First-principles data

Within ωB97M-V//PBE0-D3(BJ), the gas-phase reaction [ZnH(NH2)]2 → 2 ZnH(NH2) (remark: not checked against measurements) is found to have a 298 K dissociation enthalpy of 131.7 kJ/mol, a reaction Gibbs energy, ΔrG, at T = 298 K and p = 1 bar of 81 kJ/mol, a reaction Gibbs energy, ΔrG, at T = 500 K and p = 1 bar of 46 kJ/mol and a reaction Gibbs energy, ΔrG, at T = 700 K and p = 1 bar of 11 kJ/mol.
Within ωB97M-V//PBE0-D3(BJ), the gas-phase reaction [BMe2(SH)]2 → 2 BMe2(SH) (remark: not checked against measurements) is found to have a 298 K dissociation enthalpy of 17.4 kJ/mol, a reaction Gibbs energy, ΔrG, at T = 298 K and p = 1 bar of -49 kJ/mol, a reaction Gibbs energy, ΔrG, at T = 500 K and p = 1 bar of -91 kJ/mol and a reaction Gibbs energy, ΔrG, at T = 700 K and p = 1 bar of -131 kJ/mol.
the gas-phase reaction Hf2Cl8 → 2 HfCl4 was studied in ωB97M-V//PBE0-D3(BJ) (remark: not checked against measurements), where its Δ_dissH(298 K) equals 37.5 kJ/mol.
the gas-phase reaction [Cu(OMe)]2 → 2 Cu(OMe) was studied in CCSD(T)//PBE0-D3(BJ) (remark: not checked against measurements; a large T1 diagnostic), where its 298 K dissociation enthalpy equals 223.9 kJ/mol.
Within ωB97M-V//PBE0-D3(BJ), the gas-phase reaction [BEtCl2]2 → 2 BEtCl2 (remark: not checked against measurements; the dimer is a loose pair) is found to have a 298 K dissociation enthalpy of 16.9 kJ/mol, a reaction Gibbs energy, ΔrG, at T = 298 K and p = 1 bar of -32 kJ/mol, a reaction Gibbs energy, ΔrG, at T = 500 K and p = 1 bar of -71 kJ/mol and a reaction Gibbs energy, ΔrG, at T = 700 K and p = 1 bar of -109 kJ/mol.
the gas-phase reaction [PbH2]2 → 2 PbH2 was studied in CCSD(T)//PBE0-D3(BJ) (remark: not checked against measurements), where its 298 K dissociation enthalpy equals 134.7 kJ/mol.
Within r2SCAN-D4//PBE0-D3(BJ), the gas-phase reaction [BeF2]2 → 2 BeF2 (remark: not checked against measurements) is found to have a 298 K dissociation enthalpy of 157.8 kJ/mol.
Within PBE0-D3(BJ), the gas-phase reaction [BH2Me]2 → 2 BH2Me (remark: not checked against measurements) is found to have a 298 K dissociation enthalpy of 154.1 kJ/mol and a ΔrS(298 K, 1 bar) of 185 J/(mol K).
Within ωB97M(2)//PBE0-D3(BJ), the gas-phase reaction [LaI3]2 → 2 LaI3 (remark: not checked against measurements) is found to have a 298 K dissociation enthalpy of 209.2 kJ/mol.
Within r2SCAN-D4//PBE0-D3(BJ), the gas-phase reaction [Zr(NEtMe)4]2 → 2 Zr(NEtMe)4 (remark: not checked against measurements) is found to have a 298 K dissociation enthalpy of 47.8 kJ/mol.
the gas-phase reaction [ZnH(NMe2)]2 → 2 ZnH(NMe2) was studied in ωB97M-V//PBE0-D3(BJ) (remark: not checked against measurements), where its 298 K dissociation enthalpy equals 135.1 kJ/mol, its reaction Gibbs energy, ΔrG, at T = 298 K and p = 1 bar equals 82 kJ/mol, its reaction Gibbs energy, ΔrG, at T = 500 K and p = 1 bar equals 45 kJ/mol and its reaction Gibbs energy, ΔrG, at T = 700 K and p = 1 bar equals 10 kJ/mol.
Within PBE0-D3(BJ), the gas-phase reaction [In(NCO)3]2 → 2 In(NCO)3 (remark: not checked against measurements) is found to have a 298 K dissociation enthalpy of 167.1 kJ/mol and a ΔrS(298 K, 1 bar) of 176 J/(mol K).
Within r2SCAN-D4//PBE0-D3(BJ), the gas-phase reaction [ZnF2]2 → 2 ZnF2 (remark: not checked against measurements) is found to have a 298 K dissociation enthalpy of 124.9 kJ/mol.
the gas-phase reaction Ti2Cl8 → 2 TiCl4 was studied in CCSD(T)//PBE0-D3(BJ) (remark: not checked against measurements), where its Δ_dissH(298 K) equals 11.6 kJ/mol.
Within r2SCAN-D4//PBE0-D3(BJ), the gas-phase reaction [NbF5]2 → 2 NbF5 (remark: not checked against measurements) is found to have a 298 K dissociation enthalpy of 86.5 kJ/mol.
Within ωB97M(2)//PBE0-D3(BJ), the gas-phase reaction [Sr(NMe2)2]2 → 2 Sr(NMe2)2 (remark: not checked against measurements) is found to have a 298 K dissociation enthalpy of 266.0 kJ/mol.